Simulation summary

Task: estimate the GGA-PBEsol result for Ta_Mo in tetragonal ordered W₀.₅Mo₀.₅O₃ (P4cc, No. 103) (1/4 substitution).
Answer: a-axis lattice constant 5.333 angstrom, unit-cell edge length c 7.905 angstrom and average distance from the impurity site to the 5 nearest atoms 1.923 angstrom

Q: What does LDA give for Hg_Se× in zinc-blende mercuric selenide (F4̄3m, No. 216) (Hg-rich case, periodic cell with 32 atoms) (remark: doubtful: it includes the strain energy of another functional's geometry)?
A: The E_f is 1.5 eV.

Task: estimate the GGA-PBE result for Ga_Al in A15 V₃Al (1/8 substitution).
Answer: a-axis lattice constant 4.814 angstrom, average distance from the impurity site to the 12 nearest atoms 2.696 angstrom and ΔV_atom/V_atom -0.142 %

Q: What does GGA-PBEsol give for As_Se (next to 2 Sn and 1 Ti) in monoclinic TiSn₃S₆Se₂ (Cm, No. 8) (1/4 substitution)?
A: The substitution energy is 1.7 eV.

Task: estimate the PBE+D3(BJ) result for a two-dimensional (2D) nanosheet of orthorhombic ordered Hf₀.₅Zr₀.₂₅Ti₀.₂₅NBr (Fmm2, No. 42) (layer number N = 1).
Answer: directionally averaged hole effective mass (harmonic mean) 0.371 m_e

Task: estimate the PET-OMAD-S (machine-learned potential) result for a (112̄0)-oriented surface of hexagonal Hf₂N₂S (P6₃/mmc, No. 194) (5.4 Å thick film).
Answer: E_surf 1.6 J/m²

Q: What does GGA-PBE give for Sc4In3N7 (R-3m)?
A: The formation energy per atom is -0.9 eV/atom.

Q: What does r²SCAN give for V_C× in Zr₂CSn MAX phase (supercell of 32 atoms)?
A: The average outward breathing displacement of the defect's nearest neighbours is 0.076 angstrom and the maximum host-atom displacement Δr_max is 0.077 angstrom.

Q: What does WC give for a (010) slab of calcium magnesium silicide (CaMgSi) (thickness ~9 Å, Pb replacing the outermost Mg atoms)?
A: The electronic DOS in a window of about ±0.2 eV centered on the Fermi energy is 0.202 states/eV per atom.

Task: estimate the GGA-PBE result for a (100)-oriented surface of tetragonal Cd₂ZnSSe₂ (I4̄m2, No. 119) (4.2 Å thick film).
Answer: E_vac − E_CBM 3.8 eV

Q: What does rVV10 give for monoclinic MnFeCl₄ (C2/m, No. 12)?
A: The formation energy per atom is -1.0 eV/atom.

Q: What does GGA-PBEsol give for a two-dimensional (2D) nanosheet of ZrSnS₂Se₂ (remark: doubtful)?
A: The vacuum work function is 5.9 eV.

Q: What does GGA-PBEsol give for Hf substituting for Zr in NiAs-type ZrTe (P63/mmc) (1 in 18)?
A: The a-axis lattice constant is 3.695 angstrom, the unit-cell edge length c is 7.858 angstrom, the average distance from the impurity site to the 6 nearest atoms is 2.891 angstrom and the ΔV_atom/V_atom is -0.163 %.

Task: estimate the MACE-MPA-0+D3(BJ) (machine-learned potential) result for TiSiN2O (Cc) (remark: doubtful: it relaxed to a cell whose proportions differ from the given one's by over 8%).
Answer: atomic volume 13 Å3/atom

Task: estimate the vdW-DF result for the (11-20) surface of AlZr (P-6m2) (6.1 Å film).
Answer: vacuum work function 2.8 eV

Task: estimate the SevenNet-l3i5 (machine-learned potential) result for RuGeO4 (Cmmm) (remark: without LO-TO splitting).
Answer: maximum zone-center phonon frequency (no LO-TO splitting) 699 cm⁻¹